DFT results

Formula	Space group	Case	Method	Remark	Result
ordered Mg₀.₅Zn₀.₅Se	P3m1	-	GGA-PBE	-	electron band mass 0.13 m₀
ordered Hf₀.₅Ti₀.₅Se₂	I4₁/amd	-	HSE	-	calculated Eg 1.54 eV
MgCaZnO3	P3m1	-	PBE0	-	calculated Eg^dir 4.147 eV
ordered Hf₀.₂Zr₀.₄Ti₀.₄N	R3m	(0001)-plane biaxial strain: +1.5%, cell clamped out of plane	GGA-PBEsol	doubtful	E_strain 9.181 meV atom⁻¹